Calculated properties

YFe4As2 (P42/mnm) was studied in r2SCAN + spin-orbit coupling, where its orbital moment μL of Y for spins parallel to the c axis equals -0.017 Bohr magnetons, its orbital moment μL of Fe for spins parallel to the c axis equals 0.070 Bohr magnetons, its Y orbital moment for magnetization along the a axis equals -0.018 Bohr magnetons and its Fe orbital moment for magnetization along the a axis equals 0.074 Bohr magnetons.
Within r2SCAN + spin-orbit coupling, NbMnNiIr (Pmmm) is found to have a Mn orbital moment for magnetization along the a axis of 0.039 Bohr magnetons and an Ir orbital moment for magnetization along the a axis of -0.001 Bohr magnetons.
MnCo5Ga2 (I4/mmm) was studied in r2SCAN + spin-orbit coupling, where its orbital moment μL of Mn for spins parallel to the c axis equals 0.018 Bohr magnetons and its Mn orbital moment for magnetization along the a axis equals 0.015 Bohr magnetons.
LaCo5Ga7 (Imm2) was studied in r2SCAN + spin-orbit coupling, where its orbital moment μL of La for b-axis magnetisation equals -0.010 Bohr magnetons and its orbital moment μL of La for spins parallel to the c axis equals -0.006 Bohr magnetons.
Within r2SCAN + spin-orbit coupling, CrMn2Fe (P4/mmm) is found to have an orbital moment μL of Cr for spins parallel to the c axis of -0.010 Bohr magnetons, an orbital moment μL of Mn for spins parallel to the c axis of 0.011 Bohr magnetons, an orbital moment μL of Fe for spins parallel to the c axis of 0.003 Bohr magnetons, a Cr orbital moment for magnetization along the a axis of -0.013 Bohr magnetons and a Mn orbital moment for magnetization along the a axis of 0.012 Bohr magnetons.
CuMnPdO4 (Imma) was studied in r2SCAN + spin-orbit coupling, where its orbital moment μL of Mn for spins parallel to the c axis equals -0.018 Bohr magnetons.
TiCoPtZn (F-43m) was studied in r2SCAN + spin-orbit coupling, where its orbital moment μL of Co for spins parallel to the c axis equals 0.038 Bohr magnetons, its orbital moment μL of Pt for spins parallel to the c axis equals 0.027 Bohr magnetons and its Co orbital moment for magnetization along the a axis equals 0.040 Bohr magnetons.
Within r2SCAN + spin-orbit coupling, CuNiGeS4 (Imma) is found to have an orbital moment μL of Cu for spins parallel to the c axis of 0.007 Bohr magnetons and an orbital moment μL of Ni for spins parallel to the c axis of 0.055 Bohr magnetons.
Within r2SCAN + spin-orbit coupling, MnBPO (Pmc21) is found to have a Mn orbital moment for magnetization along the a axis of 0.009 Bohr magnetons and an orbital moment μL of Mn for spins parallel to the c axis of 0.004 Bohr magnetons.
Within r2SCAN + spin-orbit coupling, Mn2Rh9Pd (P4/mmm) is found to have an orbital moment μL of Mn for spins parallel to the c axis of 0.023 Bohr magnetons, an orbital moment μL of Pd for spins parallel to the c axis of 0.015 Bohr magnetons, a Mn orbital moment for magnetization along the a axis of 0.029 Bohr magnetons and a Pd orbital moment for magnetization along the a axis of 0.022 Bohr magnetons.
Within r2SCAN + spin-orbit coupling, La2TiCo16 (R3m) is found to have a Ti orbital moment for magnetization along the a axis of -0.026 Bohr magnetons.
Within r2SCAN + spin-orbit coupling, SrFeCoGe2 (I-4m2) is found to have an orbital moment μL of Fe for spins parallel to the c axis of 0.053 Bohr magnetons.